| Crystal | Space group | Functional | Plasma energy ħω_p [eV] | Fermi-surface rms average of vF [×10⁵ m/s] | λ × ρ0 [×10⁻¹⁶ Ω m²] | Lowest Drude plasma frequency [eV] | Maximum plasma frequency [eV] | Resistivity × MFP along the best axis [×10⁻¹⁶ Ω m²] |
|---|---|---|---|---|---|---|---|---|
| CaLaCu₃ | Cmcm, orthorhombic | r2SCAN | 3.92 | 4.67 | 16.2 | 3.42 | 4.55 | 12.5 |
| V₄Pt₅Au | P4/mmm, tetragonal | r2SCAN | 4.21 | 3.99 | 12.0 | 2.83 | 4.76 | 9.47 |
| BaTbMn₂O₆ | Cmmm, orthorhombic | r²SCAN+U | 3.16 | 6.03 | 31.4 | 2.77 | 3.53 | 28.8 |
| Zr₆GeTe₂ | P-62m, hexagonal | r2SCAN | 2.04 | 2.32 | 30.0 | 1.94 | 2.09 | 29.4 |
| CaCuAgSi2 | I-4m2 | r2SCAN | 5.62 | 9.13 | 14.4 | 5.30 | 6.21 | 11.8 |
| EuCdSn | P63mc | r2SCAN | 1.47 | 4.20 | 98.9 | 1.08 | 1.64 | 82.0 |
| Ir₂SnGe | Pmmn, orthorhombic | r2SCAN | 5.49 | 8.31 | 14.5 | 4.41 | 6.18 | 11.7 |
| Sc₂Zr₃Fe₂ | C2/m, monoclinic | r2SCAN | 2.32 | 2.25 | 22.6 | 1.28 | 2.88 | 15.5 |
| AgInSn | Ima2, orthorhombic | r2SCAN | 6.96 | 10.3 | 11.2 | 6.76 | 7.19 | 10.6 |
| Ru₂Pt | I4/mmm, tetragonal | r2SCAN | 7.72 | 6.26 | 5.47 | 5.80 | 8.52 | 4.39 |
| BaFe₂AsP | I4mm, tetragonal | r2SCAN | 1.05 | 2.87 | 133 | 1.04 | 1.07 | 124 |
| In4Se3S2 | C2/m | r²SCAN+rVV10 | 3.70 | 7.70 | 28.5 | 2.41 | 4.74 | 18.1 |
| YSc₂CBi | P4/mmm, tetragonal | r2SCAN | 4.15 | 4.52 | 13.4 | 4.10 | 4.25 | 12.6 |
| Sr4Pd3Ga | Pmm2 | r2SCAN | 2.96 | 4.99 | 30.5 | 1.91 | 3.65 | 21.5 |
| FePd14Al | P4/mmm | r2SCAN | 4.67 | 3.52 | 9.93 | 4.29 | 4.85 | 9.51 |
| NiV₂Te₅ | Cmcm, orthorhombic | r²SCAN+rVV10 | 1.51 | 1.72 | 48.0 | 1.17 | 1.68 | 36.7 |